DFT results

We ran DFT-PBEsol on the neutral oxygen vacancy (next to 4 Ga) in ZnGa5O8 (space group No. 119) (28 atoms per supercell) (remark: doubtful: it relaxed to a cell whose proportions differ from the given one's by over 8%) and found that its electronic DOS in a window of about ±0.4 eV centered on the Fermi energy is 0.064 states/eV per atom.

We ran r²SCAN+rVV10 on a cadmium-for-chromium substitution in AgCrTiS4 (space group No. 10) (substitution level 1/4) (remark: doubtful: the moment doesn't fit the electron count, so bands are partly filled on this k-mesh) and found that its total magnetization of the cell is 8.406 Bohr magnetons and its largest local magnetic moment (spin contribution) is 2.830 Bohr magnetons.

We ran r²SCAN+D3(BJ) on In6SSe8 (space group Cm) and found that its cell length a is 6.949 angstrom, its b is 3.916 angstrom and its cell parameter along the c axis is 28.58 angstrom.

We ran hybrid DFT (HSE06) on a bismuth-for-tellurium substitution (next to 1 Cd and 3 Zn) in CdZn7S6Te2 (space group No. 8) (substitution level 1/4) and found that its calculated E_LUMO − E_HOMO is 0.000 eV.

When NaYTl2Cl6 (space group R-3) is calculated with PET-OMat-S (machine-learned potential), the lowest ω_opt(Γ) (< 0 if imaginary) is 25.52 cm-1.

When neutral tungsten on the niobium site in NbWS4 (space group No. 1) (36 atoms per supercell) is calculated with r²SCAN+D3(BJ), the electronic DOS in a window of about ±0.4 eV centered on the Fermi energy is 0.357 states/eV per atom.

When a platinum-for-lithium substitution in FrLiPo (space group No. 129) (substitution level 1/8) is calculated with DSH, the calculated widest DOS gap near the Fermi level EF is 1.818 eV, the calculated E_LUMO − E_HOMO is 1.818 eV, the total magnetization of the cell is 1 Bohr magnetons and the largest local magnetic moment (spin contribution) is 0.627 Bohr magnetons.

We ran DFT (LDA) on Ca2SnSiO6 (space group No. 12) and found that its harmonic mean of the directional hole effective masses is 2.011 m_e.

We ran DFT (r2SCAN) on TiW3O8 (space group No. 3) and found that its calculated E_gap is 0.0 eV.

We ran hybrid DFT (HSE06) on HfTaC2 (space group No. 129) and found that its calculated E_gap is 0.0 eV.

When a (11-20) slab of SrMgCu2Ga2 (space group No. 164) (8.5 Å thick film) is calculated with hybrid DFT (HSE06), the calculated E_gap is 0.0 eV.

When InBNP (space group No. 8) is calculated with hybrid DFT (HSE06), the calculated E_gap is 0.0 eV.

We ran DFT (r2SCAN) on the neutral phosphorus vacancy (site 1 of 6) in GaB2P3 (space group No. 8) (24 atoms per supercell) (remark: doubtful: the cell, or its vacuum, may be too small for this result) and found that its average nearest-neighbor outward relaxation at the defect site is 0.641 angstrom and its maximum atomic displacement in the host lattice is 0.875 angstrom.

When the neutral tellurium vacancy (next to 1 Pt and 2 V) in a sheet of PtV2Te6 (27-atom host supercell, chemical potentials taken from the elemental phases) is calculated with r²SCAN+D3(BJ), the formation enthalpy is 1.4 eV.

We ran MACE-MPA-0 (machine-learned potential) on neutral molybdenum on the aluminum site (site 2 of 4) in WMoCuAl9 (space group No. 149) (36-atom host supercell, chemical potentials taken from the elemental phases) and found that its formation enthalpy is 0.0 eV.

When a (11-20) slab of HfNbWC3 (space group No. 156) (9.5 Å thick film) is calculated with vdW-DF2, the calculated E_gap is 0.0 eV.

When Zn2WMoN4 (space group P-6m2) is calculated with PET-OMat-S (machine-learned potential) (remark: without LO-TO splitting), the top zone-centre optical mode is 716 cm-1.

We ran DFT (r2SCAN) on a (11-20) slab of CaZnGe (space group No. 187) (4.2 Å thick film) (remark: doubtful: it includes the strain energy of another functional's geometry) and found that its γ_surf is 1.1 J/m^2.

When S substituting for Br (5-fold site) in K2NiBr5 (space group P4/mmm) (1 in 20) is calculated with DFT (r2SCAN) (remark: doubtful: the cells may differ in a second way, such as a distortion that only some of them made, so their differences needn't come from the stated change), the average nearest-neighbor distance at the doped site is 2.125 angstrom and the change in cell volume per atom is 0.397 %.

We ran DFT-PBEsol on BaFeSi3 (space group No. 107) (remark: without LO-TO splitting) and found that its top zone-centre optical mode is 328 cm-1.

We ran hybrid DFT (HSE06) on a (11-20) slab of Ac2S2Te (space group No. 164) (7.3 Å thick film) and found that its E_vac − E_VBM is 4.5 eV.

When Hf2Ag5Au3 (space group No. 38) is calculated with PET-MAD-S 1.6 (machine-learned potential), the cell volume per atom is 18 A^3/atom.

When the neutral gallium vacancy in Sc8AgGa2 (space group No. 12) (33 atoms per supercell) is calculated with DFT (r2SCAN), the electronic DOS in a window of about ±0.4 eV centered on the Fermi energy is 1.118 states/eV per atom.

When a bismuth-for-manganese substitution (12-fold site) in tetramanganese nitride (space group No. 221) (12.5% Bi-doped) is calculated with OFR2, the electronic DOS in a window of about ±0.4 eV centered on the Fermi energy is 1.110 states/eV per atom, the spin polarization near the Fermi level is 14.24 %, the total magnetization of the cell is 11.52 Bohr magnetons and the largest local magnetic moment (spin contribution) is 3.748 Bohr magnetons.